Calculated properties

crystal & symmetry & theory & remark & result \\
\hline
CaMg$_2$Bi$_2$(10-11)/InGaSb$_2$(001) [zincblende (100)] & - & r2SCAN+rVV10 & - & work of separation 0.643 J m⁻²; shortest nearest-neighbor distance across the interface 2.81 angstrom; interface dipole -0.661 eV \\
LaSi$_2$ on Ge(110) & - & r2SCAN with HSE06 band edges & - & Φ$_{Bn}$ 0.658 eV; Φ$_{Bp}$ -0.00490 eV \\
TbTe(100)/V(100) & - & r2SCAN+rVV10 & - & work of separation 2.23 J m⁻²; shortest nearest-neighbor distance across the interface 2.80 angstrom; work function of TbTe minus that of V -0.290 eV \\
TlPbBi & Cmc2$_1$, No. 36 & DFT (r2SCAN) & - & E$_{form}$ -0.05 eV per atom \\
SrSnO$_3$/Ca$_{0.5}$Sr$_{0.5}$SnO$_3$ interface, strained to PbSnO$_3$ (001) & - & a dielectric-dependent hybrid+SOC & - & barrier height for holes going from SrSnO3 to Ca0.5Sr0.5SnO3 0.0668 eV; theoretical band gap of SrSnO$_3$ 4.18 eV; theoretical band gap of Ca0.5Sr0.5SnO3 4.33 eV \\
δ-NbN(100)/PrOCl(001) & - & r2SCAN+rVV10 & this method failed a lab check: work of separation & work of separation 0.400 J m⁻² \\
P3121 Se(10-10) on Fd-3m Ge(110) & - & r2SCAN+rVV10 with HSE06 band edges & - & barrier height for holes going from Se to Ge -0.683 eV; barrier height for electrons going from Ge to Se 0.221 eV \\
Cu$_2$HgGeS$_4$(110)/cubic CdSe(110) heterointerface & - & r2SCAN+rVV10 with HSE06 band edges & - & barrier height for holes going from Cu$_2$HgGeS$_4$ to CdSe 0.478 eV; barrier height for electrons going from CdSe to Cu$_2$HgGeS$_4$ 0.171 eV \\